DFT results

Within MACE-MPA-0 (machine-learned potential), Nb8Co4SnSb3 in Cm (-3.6% biaxial strain in the (100) plane) is found to have an average volume per atom of 17.1 Å^3/atom.
rhombohedral InScS₂ in R3m (at 1 gigapascals) was studied in SevenNet-l3i5 (machine-learned potential), where its average volume per atom equals 22.2 Å^3/atom.